When Ti₂NiPtGe₂ (P-4m2) is calculated with LAK (remark: doubtful: it includes the strain energy of another functional's geometry), the mixing enthalpy with respect to F-43m TiPtGe and F-43m TiNiGe is 19.65 meV atom⁻¹.
When Ti4Ni3PtGe4 (P-43m) is calculated with DFT-HSE06 (remark: doubtful: it includes the strain energy of another functional's geometry), the mixing enthalpy with respect to F-43m TiPtGe and F-43m TiNiGe is 20.55 meV atom⁻¹.